First-principles data

HSE06 predicts that orthorhombic Ag2Te2O7 (space group Imma) has a calculated energy band gap of 0.67 eV.
r2SCAN gives Mn4Fe3Co8Al (space group Pm-3m) a volume per atom of 11.5 Å³ per atom.
r2SCAN gives the (100) surface plane of tetragonal TiV2O6 (space group P42/mnm) a specific surface energy of 0.74 J m⁻².
r2SCAN gives chernovite (yttrium arsenate) (temperature: 300) a κph ∥ c (300 K, BTE, r2SCAN) of 18.04 W/(m K) and a r2SCAN lattice thermal conductivity to linear CTE ratio κL/α at 300 K of 3.54 MW/m.
r2SCAN+rVV10 predicts that the (012) surface of PtTe8 (space group Fmmm) has a specific surface energy of 0.27 J m⁻².
r2SCAN+rVV10 gives rhombohedral Na3TaSeS3 (space group R3c) a volume per atom of 23.5 Å³ per atom.
HSE06 gives Be2ZnPo3 (space group Fdd2) a calculated Eg (direct) of 1.68 eV.
r2SCAN gives orthorhombic BaSiN2 (space group Cmce) a formation energy from the elements of -1.37 eV per atom.
r2SCAN gives LaIr4Ge3P9 (space group R3) a compression modulus of 169 GPa.
r2SCAN+rVV10 predicts that the (11-2) surface plane of monoclinic SbS2 (space group C2/m) has a specific surface energy of 0.40 J m⁻².
r2SCAN+D4 gives hexagonal tungsten sulfoselenide (space group P-6m2) (temperature: 300) a κph ∥ c (300 K, BTE, r2SCAN) of 1.15 W/(m K).
r2SCAN+rVV10 gives rhombohedral ordered Cd0.8Zn0.2Se (space group R3m) a formation energy from the elements of -0.73 eV per atom.